Calculated properties

MnFeCo [P3m1] by DFT (LDA) -> formation energy -0.05 eV per atom
W₂Mo, thin (001)-oriented layer, about 14 Å thick, with niobium in place of the outermost tungsten by DFT (LDA) -> density of states within about 0.2 eV of the Fermi level 0.937 states/eV per atom
(110)-oriented GdLi surface [Pm-3m], d_slab = 5.2 Å by PW91 (remark: doubtful: it includes the strain energy of another functional's geometry) -> surface energy 0.71 J/m²
NbS2 [P63/mmc], sheet, 1 layer by PET-MAD-S 1.6 (machine-learned potential) (remark: doubtful: it includes the strain energy of another functional's geometry) -> formation energy -1.20 eV per atom
V₅B₂Si T2 phase, chlorine-for-boron substitution (Cl_{B}), 12.5% Cl doping by DFT (r2SCAN) -> density of states within about 0.4 eV of the Fermi level 0.382 states/eV per atom
1T-TiSe2 [P-3m1], neutral Se vacancy, under -3.6% of biaxial strain in the (0001) plane, 27-atom cell by PBE+D3(BJ) -> mean outward shift of the defect site's first shell of neighbours 0.212 Å, largest shift of a host atom 0.212 Å
wolframite InTaO4 [P2/c], (010) surface, 11.6 Å film by optB86b-vdW -> ionization potential 7.16 eV
AgFeO2 [R-3m], neutral Fe vacancy, 28-atom cell by DFT-PBEsol -> mean outward shift of the defect site's first shell of neighbours 0.153 Å, largest shift of a host atom 0.160 Å
YInTe₂Cl₂ [Pc], two-dimensional crystal, 1L nanosheet by DFT (LDA) (remark: doubtful) -> electron affinity 4.17 eV
BiSbSeTe₂ [R3m], zinc-for-antimony substitution (Zn_{Sb}), 1 in every 7 substituted by DFT-PBE (remark: doubtful: it includes the strain energy of another functional's geometry) -> substitution energy 0.43 eV
WMoS2Se2 [P-6m2], As substituting for Se, 1 in 8 by rev-vdW-DF2 -> theoretical gap between filled and empty levels 0.000 eV
hexagonal Rb3Sb [P63/mmc], Sn substituting for Sb, 1 in 6 by DFT-PBEsol -> lattice constant a 6.308 Å, lattice constant c 11.27 Å, mean distance from the doped site to its 11 nearest neighbours 3.964 Å, change in volume per atom 1.907 %